Simulation summary

formula & space group & functional & BTE-calculated a-axis lattice thermal conductivity κ$_L$ at T = 300 K at the HSE06 level [W/mK] & κ$_L$ along b at 300 K (BTE, HSE06) [W/mK] & lattice thermal conductivity along the c axis at 300 K (BTE, HSE06) [W/mK] & HSE06 BTE mean free path Λ$_{50}$ at 50% thermal conductivity accumulation at 300 K [nm] & average isotopically pure lattice thermal conductivity at 300 K (BTE, HSE06) [W/mK] & four-phonon scattering fraction for heat-carrying phonons at 300 K (BTE, HSE06) [%] \\
\hline
ZnH$_3$CPO$_4$ & R$\bar{3}$ & HSE06 & 1.80 & 1.80 & 2.35 & 24.9 & 1.98 & 20.1 \\